| Compound | Space group | Case | Method | Remark | CBM effective mass [mₑ] |
|---|---|---|---|---|---|
| trigonal AsCa₂Cl | P3m1 | - | MS2 | - | 0.36 |
| triclinic S₆SeTe₃Zn₁₀ | P1 | - | r²SCAN | - | 0.16 |
| monoclinic Bi₃LiNa₂S₆ | C2/m | - | GGA-PBE | - | 0.25 |
| ZrGeSi4N8 | Pm | - | GGA-PBE | - | 0.69 |
| hexagonal ordered GaSe₀.₅S₀.₅ | P6₃mc | atomically thin sheet, 2 layers | LDA | - | 0.17 |
| hexagonal Br₃CsI₃Mg₂Rb | P6̄m2 | - | GGA-PBEsol | - | 0.29 |
| monoclinic Bi₄S₃Se₂Te | Cm | - | revTPSS | - | 0.18 |
| monoclinic GaIn₂N₆Sc₃ | C2/m | - | GGA-PBEsol | doubtful | 0.07 |